DFT results

We ran r²SCAN+rVV10 on MoP (0001) (P6̄m2) grown on BiGaO₃ (001) (Pcca), lattice match 2 and found that its shortest distance across is 2.02 Å and its interface dipole is -0.885 eV.

We ran r²SCAN+rVV10 on Al (110) (Fm3̄m) grown on YScO₃ (001) (Pnma) and found that its shortest distance across is 1.78 Å and its interface dipole is 0.828 eV.